Compound & Space group & Method & Energy above hull [meV/atom] & Cohesive energy [eV/atom] & Density [g/cm³] \\
\hline
monoclinic AcCeTl$_{2}$S$_{4}$ & No. 10 & r²SCAN+rVV10 & 29 & 4.84 & 6.36 \\